DFT results

Formula & Space group & System & Theory & Result \\
\hline
Cu3Ti-type SnCu3 & - & - & r2SCAN meta-GGA & net magnetic moment μ 0.00 μB per atom \\
Ga2FeHf6 & P-62m, No. 189 & - & r2SCAN meta-GGA & formation enthalpy -0.32 eV per atom \\
AlNi3LiO5 & Cm, No. 8 & - & r²SCAN+U & calculated direct band gap 3.88 eV \\
InPm2Te & Cmcm, No. 63 & - & r²SCAN+rVV10 & mean atomic volume 30.4 Å³/atom \\
Sc2La2O & P4/mmm, No. 123 & - & r²SCAN+rVV10 & mean atomic volume 23.8 Å³/atom \\
Co2TaTe2 & Pnma & - & r²SCAN+rVV10 & shear modulus μ 27 GPa; elastic modulus 70 GPa \\
Ba3Si2As4 & C2/c, No. 15 & - & HSE06 hybrid DFT & formation enthalpy -0.94 eV per atom \\
AgSbBr4 & C2/c, No. 15 & - & G0W0 with spin-orbit coupling & calculated band gap E_g 3.11 eV \\
CsCuO & Cmcm & - & r²SCAN+rVV10 & density ρ 4.67 g/cm³; formation energy ΔE_cp relative to the most competing phases -48 meV atom⁻¹; energy of cohesion 3.68 eV per atom \\
Ta11InSi24 & C2 & - & r2SCAN meta-GGA & shear modulus μ 124 GPa; elastic modulus 304 GPa \\
Nd2Mn4Ir13 & R3m & (01-12) surface & r2SCAN meta-GGA & surface formation energy 2.02 J m-2 \\
In2Ru3W & Cmmm, No. 65 & - & r2SCAN meta-GGA & density ρ 12.49 g/cm³; formation energy ΔE_cp relative to the most competing phases 103 meV atom⁻¹; energy of cohesion 5.31 eV per atom; D(E_F) 0.16 per eV per atom \\
BiSbTe3 & R3m, No. 160 & element: Sb & r²SCAN, with a core hole & average Sb 3d5/2 binding energy (core-hole method) 528.63 eV; largest Sb 3d5/2 core-level shift between any two sites 0.00 eV \\
(116)-oriented Ag2Pd5Sb surface & I4/mmm, No. 139 & - & r2SCAN meta-GGA & work function 4.68 eV \\
(310)-oriented Ti3CBi surface & Pm-3m, No. 221 & - & r²SCAN+rVV10 & surface formation energy 1.62 J m-2 \\
Mg2CdS3 & Fdd2 & - & an optimally tuned hybrid (PBE-based, with a spin-orbit correction) & calculated lowest direct band gap minus fundamental band gap from the optimally tuned hybrid 0.00 eV \\